First-principles data

DD-r²SCAN gives a V_Ga-Sn_Ga pair in wurtzite gallium nitride (P6₃mc, hexagonal) (overall spin moment 2 μB when the defect charge is 0, 1 μB when it is -1) (remark: such values missed their lab check) an Eem^vert (e⁻ capture, initial q = 0) of 1.21 eV, a vertical optical transition energy for electron ionization at q = -1 of 2.49 eV, a vertical optical emission energy, defect to valence band, charge -1 before capture of 1.20 eV and a vertical absorption energy for exciting a valence band electron to the defect at charge 0 of 2.48 eV.
HISS predicts that an Al_C center in carbon (Fd3̄m, cubic) (overall spin moment 2 μB when the defect charge is +1, 1 μB when it is 0) (remark: such values missed their lab check) has an Eem^vert (e⁻ capture, initial q = +1) of 5.55 eV and a vertical absorption energy for exciting a valence band electron to the defect at charge +1 of 0.47 eV.
DD-r²SCAN predicts that a Hfᵢ center in monoclinic hafnium oxide (overall spin moment 0 μB when the defect charge is 0, 1 μB when it is -1) (remark: a lower electronic state was found; the host also self-traps holes; such values missed their lab check) has a vertical optical emission energy, defect to valence band, charge -1 before capture of 4.95 eV.
DFT-r2SCAN predicts that Ga on Si's site in α-quartz SiO2 (P3221) (net spin 1 μB at charge 0 and 0 μB at charge -1) (remark: such energies were too low in their lab check) has an Eem^vert (e⁻ capture, initial q = 0) of 5.20 eV and a vertical absorption energy for exciting a valence band electron to the defect at charge 0 of 1.41 eV.
DD-r²SCAN predicts that a Feᵢ center in diamond cubic silicon (Fd3̄m, cubic) (overall spin moment 3 μB when the defect charge is +1, 2 μB when it is 0) (remark: this level is far from its measurements; such values missed their lab check) has an Eem^vert (e⁻ capture, initial q = +1) of 0.54 eV, a vertical optical transition energy for electron ionization at q = 0 of 0.73 eV, a vertical optical emission energy, defect to valence band, charge 0 before capture of 0.41 eV and a vertical absorption energy for exciting a valence band electron to the defect at charge +1 of 0.61 eV.
HISS predicts that a P_O center in IGZO (P2/m, monoclinic) (ordered cations, at the O site with nearest neighbours 3 In + 1 Zn (d_avg = 2.12 Å), spin moment 1 μB in the +4 charge state and 0 μB in the +3 charge state) (remark: it has rearranged away from the named sites; one charge is never the lowest (negative U); an unsure charge correction; such values missed their lab check) has an Eem^vert (e⁻ capture, initial q = +4) of 0.30 eV, a vertical optical transition energy for electron ionization at q = +3 of 2.92 eV, a vertical optical emission energy, defect to valence band, charge +3 before capture of 1.12 eV and a vertical absorption energy for exciting a valence band electron to the defect at charge +4 of 3.74 eV.
DFT-HSE06 predicts that an Au_Si center in 4H-silicon carbide (Si_h site, net magnetic moment 2 μB when the charge is +1 and 3 μB when it is 0) (remark: such energies were too low in their lab check) has an Eem^vert (e⁻ capture, initial q = +1) of 2.42 eV, a vertical optical transition energy for electron ionization at q = 0 of 2.88 eV, a vertical optical emission energy, defect to valence band, charge 0 before capture of 0.26 eV and a vertical absorption energy for exciting a valence band electron to the defect at charge +1 of 0.72 eV.
DD-r²SCAN gives a Hᵢ center in diamond-cubic germanium (overall spin moment 0 μB when the defect charge is +1, 1 μB when it is 0) (remark: one charge is never the lowest (negative U); depends on the cell's size; such values missed their lab check) an Eem^vert (e⁻ capture, initial q = +1) of 0.11 eV, a vertical optical transition energy for electron ionization at q = 0 of 0.14 eV, a vertical optical emission energy, defect to valence band, charge 0 before capture of 0.57 eV and a vertical absorption energy for exciting a valence band electron to the defect at charge +1 of 0.60 eV.
DD-r²SCAN gives a Cd_Si center in β-silicon nitride (overall spin moment 2 μB when the defect charge is 0, 1 μB when it is -1) (remark: the spin is unsure; such values missed their lab check) an Eem^vert (e⁻ capture, initial q = 0) of 4.84 eV, a vertical optical transition energy for electron ionization at q = -1 of 6.38 eV, a vertical optical emission energy, defect to valence band, charge -1 before capture of 0.57 eV and a vertical absorption energy for exciting a valence band electron to the defect at charge 0 of 2.11 eV.
HISS gives Tc on Ga's site in beta-Ga2O3 (C2/m) (on the Ga site with 6 O neighbours at a mean 2.00 Å, net spin 2 μB at charge +2 and 3 μB at charge +1) (remark: the host also self-traps holes; such values missed their lab check) a vertical optical emission energy, defect to valence band, charge +1 before capture of 0.06 eV and a vertical absorption energy for exciting a valence band electron to the defect at charge +2 of 2.22 eV.
DFT-HSE06 gives Se on O's site in alpha-Al2O3 (R-3c) (net spin 0 μB at charge +2 and 1 μB at charge +1) (remark: one charge is never the lowest (negative U); a lower electronic state was found; such energies were too low in their lab check) an Eem^vert (e⁻ capture, initial q = +2) of 3.06 eV, a vertical optical transition energy for electron ionization at q = +1 of 7.95 eV, a vertical optical emission energy, defect to valence band, charge +1 before capture of 0.16 eV and a vertical absorption energy for exciting a valence band electron to the defect at charge +2 of 5.05 eV.
HISS predicts that a vacancy of O in cubic Y2O3 (Ia-3) (net spin 0 μB at charge +2 and 1 μB at charge +1) (remark: the host also self-traps holes; such values missed their lab check) has a vertical optical emission energy, defect to valence band, charge +1 before capture of 2.51 eV and a vertical absorption energy for exciting a valence band electron to the defect at charge +2 of 4.71 eV.
DFT-r2SCAN gives a Mn_La center in hexagonal lanthanum oxide (overall spin moment 1 μB when the defect charge is +3, 2 μB when it is +2) (remark: the spin is unsure; may be a broken-symmetry spin state; one charge would lose its carrier to a band; such energies were too low in their lab check) an Eem^vert (e⁻ capture, initial q = +3) of 3.67 eV.